| compound | symmetry | functional | elastic constant C33 [GPa] | elastic constant C44 [GPa] | Poisson's ratio (Hill average) | longitudinal speed of sound in a polycrystal [km/s] | transverse speed of sound in a polycrystal [km/s] | elastic Debye temperature [K] |
|---|---|---|---|---|---|---|---|---|
| tetragonal Hf4FeZn | P4/mmm, no. 123 | DFT-PBEsol | 169.6 | 68.54 | 0.304 | 4.060 | 2.154 | 273.7 |